Calculations on CsCl-type IrAl with DFT (PBEsol) yield a volume of 13.4 Å³/atom.